WC run on PdCs2H4 in P42/mnm finished: calculated smallest direct gap = 3.198 eV
hybrid DFT (HSE06) run on VNbO5 in P4/nmm, (100) face, 10.2 Å film finished: calculated smallest direct gap = 3.448 eV
hybrid DFT (HSE06) run on HgSnS in P21/m, (010) surface, 9.9 Å film finished: calculated smallest direct gap = 0.649 eV
r2SCAN+rVV10+SOC run on TaSrF7 in P21/m, (010) face, 14.4 Å film finished: calculated smallest direct gap = 6.031 eV